DFT results

With r²SCAN+D3(BJ), we obtain for an isolated sheet of BrIS2Sc2 (space group Pmm2, No. 25) (layer number N = 1) a formation energy of -2.11 eV per atom.
Calculations on La4YSc3O12 (space group P-1) with DFT-PBEsol yield a formation energy of -3.62 eV per atom.
Calculations on HfIr2Sc (space group I4/mmm, No. 139) with BEEF-vdW (remark: doubtful: it includes the strain energy of another functional's geometry) yield a formation energy of -0.99 eV per atom.
Calculations on AlIr3V2 (space group P4/mmm, No. 123) with DFT-HSE06 (remark: doubtful: it includes the strain energy of another functional's geometry) yield a formation energy of -0.77 eV per atom.
With SOGGA, we obtain for CaLa3Te4 (space group P6_3/mmc, No. 194) (remark: doubtful: it includes the strain energy of another functional's geometry) a formation energy of -1.52 eV per atom.
Calculations on IrRhTa (space group P6_3/mmc, No. 194) with DFT-HSE06 (remark: doubtful: it includes the strain energy of another functional's geometry) yield a formation energy of -0.73 eV per atom.
With DFT-PBEsol, we obtain for Ba2Lu2O5 (space group C2/m) a formation energy of -3.15 eV per atom.
Calculations on Ca2HgI4 (space group R-3m) with r²SCAN+rVV10 yield a formation energy of -1.76 eV per atom.